DFT results

m-hafnium oxide, Cd atom occupying a Hf lattice site ($\mathrm{Cd_{Hf}}$), charge -1, spin 1/2, about C1 symmetry, nucleus: Hf with 7 O at 2.04 to 2.25 Å, 2.13 Å from the atom with the most spin by hybrid DFT (HSE06) (remark: this charge is never the stable one) -> atomic spin population (Voronoi partitioning) -0.008 electrons, N$_p$↑ − N$_p$↓ in the atom's PAW sphere -0.001 electrons, integrated d spin density inside the atomic PAW sphere -0.009 electrons
4H-silicon carbide, vanadium atom occupying a Si lattice site complexed with a F atom occupying a C lattice site, 4H polytype, charge -1, spin 3/2, on the hexagonal site of Si and the quasi-cubic site of C, about Cs symmetry, nucleus: Si with 3 C at 1.86 to 1.93 Å, 2.77 Å from the atom with the most spin, mean of 2 alike by PBEsol on HSE06 geometries -> atomic spin population (Voronoi partitioning) 0.130 electrons